1. wolframite-type indium vanadate, phosphorus substituting for indium, 1/4 substitution: DFT (r2SCAN) (remark: doubtful) maximum atom-resolved spin moment 1.513 Bohr magnetons
2. NbV6Mo2, (001) film, about 9 Å thick (on the ordered crystal's own axes), with Cr for the outermost V: hybrid DFT (HSE06) electronic DOS in a window of about ±0.2 eV centered on the Fermi energy 0.790 states/eV per atom
3. Zr3Se4Te2 [C2/m]: rVV10 computed energy band gap 0.00 eV
4. LaCuIn3 [Fmm2]: DFT (PBEsol) Debye temperature from elastic wave velocities 231.3 K
5. YZr2Zn9 [C2/m], tantalum substituting for zirconium, 1/6 substitution: PET-OMat-S (machine-learned potential) energy of substitution 1.00 eV
6. Pt10GeSi4(110) surface [C2/m], slab thickness = 10.7 Å: SevenNet-l3i5 (machine-learned potential) γ_surf 1.56 J/m2
7. HfZr7N8 [C2/m], carbon substituting for nitrogen (site 4 of 4), 1/24 substitution: optB88-vdW (remark: doubtful: it includes the strain energy of another functional's geometry) energy of substitution 1.56 eV
8. CoNiAs [F-43m]: DFT (PBEsol) electronic DOS in a window of about ±0.4 eV centered on the Fermi energy 0.716 states/eV per atom
9. CuFeI4 [C2], manganese substituting for iron, 1/6 substitution: DD-PBE0 computed largest gap near E_F 0.779 eV, computed energy gap between occupied and unoccupied states 0.360 eV, net spin magnetic moment per cell 1 Bohr magnetons, maximum atom-resolved spin moment 4.208 Bohr magnetons
10. MgPbSn2Te4 [P2/m], Sb substituting for Sn (site 1 of 2), 1 in 8: DFT (r2SCAN) unit-cell parameter a 7.739 Å, length of lattice vector b 4.468 Å, c-axis length 7.767 Å, change in average atomic volume -0.150 %
11. CaYS2 [P63/mmc]: optB86b-vdW electronic DOS in a window of about ±0.4 eV centered on the Fermi energy 0.351 states/eV per atom
12. In2Al2PAs3 [Amm2]: DFT (r2SCAN) computed largest gap near E_F 1.376 eV, computed energy gap between occupied and unoccupied states 1.376 eV
13. Cu2HgSiS2TeSe [P1]: hybrid DFT (HSE06) mean Te–neighbor distance (4 nearest neighbors) 2.610 Å
14. Po3Bi2 [R-3m], sheet, 1 layer: PBEsol+D3 computed energy band gap 0.42 eV
15. Cs2InBr4Cl [I4mm]: DFT (PBEsol) mean electronic dielectric constant ε_∞ 3.004, n_∞ (orientational average) 1.733
16. Cr2Ir3B5 [Imm2], neutral Ir vacancy (4-fold site), 50-atom cell: DFT (r2SCAN) mean radial shift ⟨Δr⟩ of the defect's first neighbours (negative if inward) -0.098 Å, maximum change in position of a host atom 0.148 Å
17. NiCl2 (nickel(II) chloride) [P6_3mc], tellurium substituting for chlorine (site 2 of 2), 1/16 substitution: DFT (LDA) (remark: doubtful: it includes the strain energy of another functional's geometry) energy of substitution 1.97 eV
18. PbZnTe2, neutral missing zinc atom in a sheet, calculated in a cell of 36 atoms: optPBE-vdW (remark: doubtful) vacuum work function 5.64 eV
19. ZrTiS4 [P2/m], sheet, 1 layer: rev-vdW-DF2 cleavage energy E_cl 0.35 J/m2
20. Mg3Zn2 [Immm]: PET-OMat-S (machine-learned potential) (remark: without LO-TO splitting) ω_max(Γ) 275 1/cm
21. Sc2Zr2Fe2SiGe3 [Cm]: DFT (PBEsol) average volume per atom 16.2 Å3/atom
22. Hf3P(110) surface [I-4], slab thickness = 15.0 Å: hybrid DFT (HSE06) electronic DOS in a window of about ±0.2 eV centered on the Fermi energy 0.515 states/eV per atom
23. KBrF6 (potassium hexafluorobromate) [R-3m], (11-20) facet, slab thickness = 3.8 Å: hybrid DFT (HSE06) ionisation energy 8.94 eV
24. L10 FeNi [P4/mmm]: MACE-MPA-0 (machine-learned potential) (remark: doubtful: the cell and its end members may not have kept one structure) alloy formation energy referenced to the Fm-3m phases of nickel and iron -110.2 meV atom⁻¹